Simulation summary

SevenNet-0 (machine-learned potential) predicts that monoclinic Fe2GaSb in P21 (remark: without LO-TO splitting) has a highest Γ-point phonon frequency of 249 cm⁻¹.

SevenNet-0+D3(BJ) (machine-learned potential) predicts that La2GaAlO6 in R-3 (remark: without LO-TO splitting) has a highest Γ-point phonon frequency of 714 cm⁻¹.